Crystal; System; Method; Remark; Result
unpassivated a-HfO₂ slab without adsorbates; "reaction [C6H7N]* + HfCl4 → [C6H7N]·HfCl4* at a full inhibitor layer of aniline (bound by aniline → C6H6N* + H*; 1.7 per nm²), in-plane cell area 1.19 nm²"; HSE06-D3(BJ)//r2SCAN+rVV10; "not checked against measurements; an unconfirmed saddle; one patch of a glass that a learned potential made"; "transition-state energy (relative to the separated reactants) -1.18 eV; activation barrier (from the adsorbed state) 1.48 eV"
amorphous Si₃N₄ surface with 4.3 NH₂ nm⁻² and 4.3 NH nm⁻²; "reaction N-H* + CCTBA → N-Co2(CO)6(C6H10·H)* (with further changes of bonds; CCTBA = dicobalt hexacarbonyl tert-butylacetylene), in-plane cell area 1.16 nm²"; rev-vdW-DF2//r2SCAN+rVV10; "r2SCAN+rVV10 missed its lab check on barriers; a higher saddle may lie on the way; a lower path may exist; a lower, reacted state exists; its edge-sharing tetrahedra may be unusually reactive; one patch of a glass that a learned potential made; the slab has a lower form"; activation barrier (from the adsorbed state) 2.26 eV
wurtzite-structure (B4) CoO(0001) with 5.7 bridging OH per nm², standing in for the native oxide of cobalt; "reaction [C4H9O3P]* + Hf(NMe2)4 → NMe2* + [C4H9O3P]Hf(NMe2)3* (Hf(NMe2)4 = tetrakis(dimethylamido)hafnium) at a full inhibitor layer of butylphosphonic acid (bound by BuPO3H2 → PC4H10O3* + H*; 2.8 per nm²), less one molecule per cell,, in-plane cell area 1.40 nm²"; optB88-vdW//r2SCAN+rVV10; "not checked against measurements; from a constrained structure, not a true saddle; this method nearly closes the oxide's gap"; transition-state energy (relative to the separated reactants) -0.38 eV
Cl-terminated Si(100)-(2×1), one Cl per surface dimer atom; Si3H8 adsorbed, in-plane cell area 1.18 nm²; transition-state theory on ωB97M-V//r2SCAN+rVV10; not checked against measurements; log10 of the rate constant of molecular desorption in s⁻¹ (150 °C) 12.9
amorphous SiO₂ with 4.1 OH/nm²; "tris(tert-butoxy)(hydroxy)silane adsorbed on a full inhibitor layer of (dimethylamino)trimethylsilane (bound by SiMe3(NMe2) + H* → SiC3H9* + C2H7N; 2.8 per nm²), less one molecule per cell,, in-plane cell area 1.45 nm²"; rev-vdW-DF2//r2SCAN+rVV10; "not checked against measurements; one patch of a glass that a learned potential made; the slab has a lower form"; molecular adsorption energy (negative if bound) -0.87 eV
clean Ru(0001); "reaction Ru(tmm)(CO)3 → Ru(tmm)(CO)2* + CO* (Ru(tmm)(CO)3 = tricarbonyl(trimethylenemethane)ruthenium) at a full inhibitor layer of (3-aminopropyl)triethoxysilane (bound by APTES → SiC9H22NO3* + ½ H2; 1.3 per nm²), less one molecule per cell,, A = 1.57 nm², P = 10 Pa"; transition-state theory on rev-vdW-DF2//r2SCAN+rVV10; "not checked against measurements; from a constrained structure, not a true saddle; with estimated vibrations"; "log10 of the net rate per site in s⁻¹, ignoring competing reactions (150 °C) 4.2; log10 of the net rate per site in s⁻¹, ignoring competing reactions (250 °C) 4.2; log10 of the net rate per site in s⁻¹, ignoring competing reactions (350 °C) 4.1"
clean Co(0001); "reaction C2H5O* + H2O → EtOH + OH* at a full inhibitor layer of ethanol (bound by EtOH → C2H5O* + ½ H2; 5.4 per nm²), in-plane cell area 1.47 nm²"; optB88-vdW//r2SCAN+rVV10; "r2SCAN+rVV10 missed its lab check on layers' densities and losses; includes a rearrangement of the surface; the top comes before the co-reactant splits"; activation barrier (from the adsorbed state) 0.17 eV
bare Rh(111); "reaction MoCl5 → MoCl4* + Cl* at a full inhibitor layer of butanethiol (bound by BuSH → C4H9S* + ½ H2; 7.0 per nm²), 0.99 nm² cell, gas at 10 Pa"; transition-state theory on rev-vdW-DF2//r2SCAN+rVV10; "not checked against measurements; a structure isn't fully relaxed; a surface atom is drawn up, over an unknown barrier; from a constrained structure, not a true saddle; its electronic state is in doubt; r2SCAN+rVV10's magnetism here may be an artefact; the adsorbed precursor is ionized, so this holds only at about one per cell; with estimated vibrations"; log10 of the rate constant of the reaction from the adsorbed state in s⁻¹ (400 °C) -25.0
bare Si-Co-Si-terminated CoSi₂(111) surface; "MoO2Cl2 adsorbed on a full inhibitor layer of (dimethylamino)trimethylsilane (bound by SiMe3(NMe2) → SiC5H14N* + H*; 2.7 per nm²), less one molecule per cell,, in-plane cell area 1.10 nm²"; r2SCAN+rVV10; not checked against measurements; molecular adsorption energy (negative if bound) -2.81 eV
clean (100)-oriented TiN surface; "reaction [C9H15N2]* + Ru(tmm)(CO)3 → [C9H15N2]Ru(tmm)(CO)2* + CO (Ru(tmm)(CO)3 = tricarbonyl(trimethylenemethane)ruthenium) at a full inhibitor layer of 1,3-diisopropylimidazol-2-ylidene (bound by IiPr → C9H15N2* + ½ H2; 1.7 per nm²), A = 1.78 nm², P = 10 Pa"; transition-state theory on r2SCAN+rVV10; "not checked against measurements; from a constrained structure, not a true saddle; its electronic state is in doubt; the final products' energy is unknown; with estimated vibrations"; "log10 of the net rate per site in s⁻¹, ignoring competing reactions (150 °C) -48.8; log10 of the net rate per site in s⁻¹, ignoring competing reactions (250 °C) -39.9; log10 of the net rate per site in s⁻¹, ignoring competing reactions (350 °C) -33.9"
amorphous MoO₃ surface bearing 4.1 OH groups per square nanometer, a model of the native oxide on Mo metal; "reaction O-[C5H5N]* + MoO2Cl2 → O-MoOCl2(O[C5H5N])* at a full inhibitor layer of pyridine (bound by pyridine → C5H4N* + H*; 2.0 per nm²), less one molecule per cell,, in-plane cell area 1.46 nm²"; rev-vdW-DF2//r2SCAN+rVV10; "not checked against measurements; one patch of a glass that a learned potential made"; reaction energy (from the separated reactants to the adsorbed products) 0.26 eV
hydroxylated (0001) surface of hexagonal La₂O₃ with 10.0 OH groups per nm²; reaction O-H* + Hf(NMe2)4 → O-Hf(NMe2)3* + HNMe2 (Hf(NMe2)4 = tetrakis(dimethylamido)hafnium), A = 1.20 nm², P = 10 Pa; transition-state theory on optB88-vdW//r2SCAN+rVV10; "r2SCAN+rVV10 missed its lab check on sticking probabilities; a lower path may exist; other bonds change too; the slab has a lower form; the surface has many forms, and lower ones may exist"; "log10 of the reverse rate constant in s⁻¹ (250 °C) 7.5; log10 of the reaction probability per collision (250 °C) 0.0"
bare Mo(110); "reaction [C4H9S]* + MoO2Br2 → Br* + [C4H9S]MoO2Br* at a full inhibitor layer of butanethiol (bound by BuSH → C4H9S* + ½ H2; 5.9 per nm²), 1.54 nm² cell, gas at 10 Pa"; transition-state theory on r2SCAN+rVV10; "not checked against measurements; from a constrained structure, not a true saddle; the adsorbed precursor is ionized, so this holds only at about one per cell; the top may be a constrained point on the way into the layer; with estimated vibrations"; "log10 of the prefactor of the reaction from the adsorbed state in s⁻¹ (400 °C) 12.4; log10 of the rate constant of the reaction from the adsorbed state in s⁻¹ (400 °C) -1.9"
Si0.5Ge0.5(100)-(2×1), with one H on each dimer atom; reaction Si-H* + MoO2Cl2 → Si-(MoO2Cl2·H)*, 1.22 nm² cell; optB88-vdW//r2SCAN+rVV10; "not checked against measurements; one random arrangement of the alloy"; reaction energy (from the separated reactants to the adsorbed products) -0.69 eV
bare NiSi(010) slab cut from the Pnma cell with b as its shortest edge; "reaction Hf(NMe2)4 → C8H23HfN4* + H* (by C-H scission; Hf(NMe2)4 = tetrakis(dimethylamido)hafnium), in-plane cell area 1.13 nm²"; r2SCAN+rVV10; "crowded by its periodic images; the slab has a lower form"; "Bader charge of the reacting Ni atom at the transition state -0.31 e; Bader charge of the reacting Si atom at the transition state 0.81 e; Bader charge of the reacting C atom at the transition state 0.14 e; Bader charge of the reacting H atom at the transition state -0.04 e"
clean Cu(111); "TiI4 adsorbed on a full inhibitor layer of aniline (bound by aniline → C6H6N* + ½ H2; 5.4 per nm²), in-plane cell area 1.48 nm²"; r2SCAN+rVV10; not checked against measurements; molecular adsorption energy (negative if bound) -0.47 eV
clean (001) surface of C54-type TiSi₂; "reaction C5H4N* + H2 → pyridine + H* at a full inhibitor layer of pyridine (bound by pyridine → C5H4N* + H*; 3.8 per nm²), A = 1.57 nm², P = 10 Pa"; transition-state theory on r2SCAN+rVV10; "this method missed its lab check on layers' densities and losses; may be too slow, as its settled product isn't used; other bonds change too; the slab has a lower form"; "Arrhenius activation energy of desorption of the gaseous product (250 °C) 1.20 eV; log10 of the prefactor of desorption of the gaseous product in s⁻¹ (250 °C) 17.1; log10 of the rate constant of desorption of the gaseous product in s⁻¹ (250 °C) 5.6"
clean W(110); "tricarbonyl(cycloheptatriene)molybdenum adsorbed on a full inhibitor layer of 3-hexyne (bound by hexyne → C6H9* + ½ H2; 3.4 per nm²), less one molecule per cell,, A = 1.48 nm², P = 10 Pa"; transition-state theory on rev-vdW-DF2//r2SCAN+rVV10; "not checked against measurements; it binds more strongly between the inhibitors; with estimated vibrations"; log10 of the equilibrium fractional coverage by the intact molecule, ignoring reactions (250 °C) -9.6
Mo(110) (bare) versus a-Si₃N₄ with 4.3 F nm⁻² and 4.3 NH nm⁻²; initial uptake of bis(ethylbenzene)molybdenum with no inhibitor, precursor partial pressure 10 Pa; transition-state theory on optB88-vdW//r2SCAN+rVV10 (no better than guessing on published processes); "r2SCAN+rVV10 missed its lab check on sticking probabilities; first steps on ideal surfaces, not a film's selectivity; one patch of a glass that a learned potential made; the slab has a lower form; this approach missed its lab check on selectivity; uptake on Mo(110) may be too high; uptake on fluorinated Si3N4 is rough"; "log10 of the uptake rate on Mo(110) over that on fluorinated Si3N4 (150 °C) 18.1; log10 of the uptake rate on Mo(110) over that on fluorinated Si3N4 (250 °C) 15.9; log10 of the uptake rate on Mo(110) over that on fluorinated Si3N4 (350 °C) 14.5"
amorphous TiO2 with 4.1 OH per nm², carrying the product of O-H* + MoOCl4 → O-MoOCl3* + HCl; reaction MoOCl3* + H2 → MoHOCl2* + HCl, 1.46 nm² cell; r2SCAN+rVV10; "an unconfirmed saddle; one patch of a glass that a learned potential made"; "H-Cl distance at the transition state (a bond that the reaction forms) 1.54 Å; Mo-H distance at the transition state (a bond that the reaction forms) 1.84 Å; H-H distance at the transition state (a bond that the reaction breaks) 0.99 Å; Ti-Cl distance at the transition state (a bond that the reaction breaks) 2.67 Å; Mo-Cl distance at the transition state (a bond that the reaction breaks) 3.80 Å; lower bound on the transition state's imaginary frequency 54 cm-1"
clean (110) surface of tungsten in comparison with amorphous SiO₂ bearing 4.1 OH per square nanometer; initial uptake of WF6 with no inhibitor, precursor partial pressure 10 Pa; transition-state theory on r2SCAN+rVV10 (no better than guessing on published processes); "this method missed its lab check on sticking probabilities; first steps on ideal surfaces, not a film's selectivity; one patch of a glass that a learned potential made; the slab has a lower form; this approach missed its lab check on selectivity"; "log10 of the uptake rate on W(110) over that on SiO2 (250 °C) 4.8; log10 of the uptake rate on W(110) over that on SiO2 (400 °C) 4.9; log10 of the uptake rate on W(110) over that on SiO2 (550 °C) 4.8"
H-terminated Ge(100)-(2×1), one H per surface dimer atom; reaction PH2(tBu) → PH2* + tBu* (PH2(tBu) = (tert-butyl)phosphine), in-plane cell area 1.28 nm²; rev-vdW-DF2//r2SCAN+rVV10; not checked against measurements; reaction energy (from the separated reactants to the adsorbed products) 0.98 eV
disordered RuO2 layer on Ru(0001), with 3.8 OH per nm² (a model of ruthenium's native oxide); reaction O-H* + hexyne → O-(hexyne·H)* (hexyne = 3-hexyne), 1.57 nm² cell, gas at 10 Pa; transition-state theory on optB88-vdW//r2SCAN+rVV10; "r2SCAN+rVV10 missed its lab check on sticking probabilities; a structure isn't fully relaxed; its electronic state is in doubt; one patch of a glass that a learned potential made; other bonds change too; the path was followed in a higher electronic state; with estimated vibrations"; log10 of the rate constant of the reaction from the adsorbed state in s⁻¹ (250 °C) -1.2
a-Al₂O₃ at 7.2 OH nm⁻² with surface-bound O-Ru(EtCp)* from the Ru(EtCp)(pyrrolyl) + O-H* ligand-exchange step with pyrrole elimination; H2 adsorbed, in-plane cell area 1.11 nm²; ωB97M-V//r2SCAN+rVV10; "not checked against measurements; one patch of a glass that a learned potential made; the precursor's own reaction is doubtful; the reference surface relaxed to a lower form; the slab has a lower form"; molecular adsorption energy (negative if bound) -0.30 eV